Computed values

Within r2SCAN+rVV10, CdPtSn$_{2}$O$_{6}$ (space group Cmmm, No. 65) is found to have a density of states within about 0.2 eV of the Fermi energy of 0.063 states/eV per atom.
LaInOSe$_{2}$ (space group P4/nmm, No. 129) was studied in HSE06, where its calculated energy band gap equals 1.8 eV.
Hf2SnS2Se4 (space group P3m1) was studied in vdW-DF-cx, where its electron band mass equals 0.45 mₑ.
MgRuGa (space group Pmmm) (+0.8% biaxial strain in the (100) plane) was studied in HISS, where its density of states within about 0.2 eV of the Fermi energy equals 0.298 states/eV per atom, its average v$_{F}$ equals 7.718 10⁵ m/s, its strain-induced change in total energy equals 1.405 meV/atom and its direction-averaged in-plane stress σ$_{ip}$ (positive for tension) equals 1.512 GPa.
Fe$_{3}$Ge (space group Pm$\bar{3}$m, No. 221) was studied in r2SCAN+SOC, where its magnetic moment per atom equals 1.9 μB/atom. In experiments on it, the saturation moment per atom is 1.65 μB (cubic L1_2 (ε1), 0 K).
BaSrCdAs$_{2}$ (space group Cmc2$_{1}$, No. 36) was studied in PBEsol (remark: without LO-TO splitting), where its highest-frequency Γ mode without LO–TO splitting equals 175 cm^-1.
Ag$_{4}$Au$_{4}$SeS$_{3}$ (space group Cm, No. 8) was studied in HSE06, where its mass density equals 7.612 g cm⁻³, its avg. NN distance r$_{NN}$ equals 2.402 Å, its unit-cell parameter a equals 9.035 Å, its cell length b equals 12.02 Å, its lattice parameter c equals 6.235 Å and its β (conventional cell) equals 116.1 °.
sinoite (disilicon dinitride oxide) (+4.5% biaxial strain in the (001) plane, other dimensions held) was studied in LDA, where its calculated energy band gap equals 4.2 eV.
Within vdW-DF-cx, NiPt$_{2}$Co (space group P4/mmm, No. 123) (remark: doubtful: it includes the strain energy of another functional's geometry) is found to have a ΔE$_{mix}$ vs. Pm$\bar{3}$m Ni$_{3}$Co and Pm$\bar{3}$m Pt$_{3}$Co of -44.20 meV/atom.
Within r2SCAN, HfSnGe$_{2}$O$_{8}$ (space group Cmmm, No. 65) (remark: doubtful: two programs disagree under PBEsol) is found to have a directionally averaged lattice thermal conductivity κ$_{L}$ at 300 K of 19.28 W/m·K and a direction-averaged lattice contribution to the thermal conductivity at 300 K with every element isotopically pure of 19.65 W/m·K.
Within PET-OMAD-S (machine-learned potential), Ti$_{2}$Ga (space group P6$_{3}$/mmc, No. 194) (remark: without LO-TO splitting) is found to have a highest-frequency Γ mode without LO–TO splitting of 288 cm^-1.
Sr$_{3}$PbO$_{4}$ (space group Pm$\bar{3}$m, No. 221) was studied in HSE06, where its volume equals 17 Å³ per atom.